Computed values

- Ge(111), with one H on each top Ge atom, band of the antisymmetric deformation of CH3 bonded to Si (6 modes per cell) at the reacting site after the step Ge-H* + SiMe3(NMe2) → Ge-SiMe3* + HNMe2, 1.2 nm² cell: r²SCAN+rVV10 (remark: not checked against measurements; the product may have lower forms) infrared intensity (per cell, field normal to the surface) 3.8 km/mol